Formula & Symmetry & Case & Theory & Remark & Substitution energy [eV] \\
\hline
ordered SrSi$_{0.25}$Ge$_{0.75}$ & Pmm2 & point defect Ga$_{\mathrm{Ge}}$ (site 1 of 3), 1 in 12 & r²SCAN+rVV10 & - & 0.20 \\
ilmenite-type ZnGeO3 & R-3 & Cr substituting for Ge, 1 in 8 & rSCAN & doubtful: it includes the strain energy of another functional's geometry & -0.24 \\
kaliochalcite (KH$_3$Cu$_2$S$_2$O$_{10}$) & - & point defect Au$_{\mathrm{Cu}}$, 1 in 4 & WC & doubtful: it includes the strain energy of another functional's geometry & 2.14 \\
ordered Hg$_{0.5}$Zn$_{0.5}$Te & Pmn2$_1$ & point defect Bi$_{\mathrm{Te}}$ (next to 3 Hg and 1 Zn), 1 in 16 & DFT-r2SCAN & - & 1.50 \\